Within PBEsol, NbW<sub>4</sub> (I4/m) (remark: without LO-TO splitting) is found to have an ω<sub>max</sub>(Γ) of 259 1/cm.

Within RPA@r2SCAN, Li3Au3H4F2 (Cm) is found to have an E<sub>form</sub> of -0.82 eV per atom.